Calculated properties

[PET-OMAD-S (machine-learned potential)] 2H-SiC [P63mc], started as wurtzite: energy relative to the R3m structure = 4.56 meV/atom